crystal	symmetry	theory	volume [Å³/atom]
intermetallic CoNi₄Pd	P4/mmm	EAM (force field)	11.7
intermetallic TaW₂Mo	F-43m	r2SCAN	16.2
intermetallic NiAu	P4/nmm	PBEsol	13.7
intermetallic VW₃	Fm-3m	MACE-MPA-0 (machine-learned potential)	15.5
cobalt nickel arsenide (CoNiAs)	P-62m	PBEsol	11.7
Zr3PtPd2Al3	P-62m	PBEsol	17.4
intermetallic Ag₂In₃Sn₃	C222	PBEsol	23.3
Cs2TeO2F4	C2/m	r2SCAN	19.4
PbBi₂Te₂Se₂	P2/m	rev-vdW-DF2	32.0
ordered AgGaSe₀.₅Te₁.₅	C2	MS0	28.7
HgZnSe2	I-42d	PET-OMat-S (machine-learned potential)	26.9
Ba₂SeH₂	P-3m1	PET-OMat-S (machine-learned potential)	27.8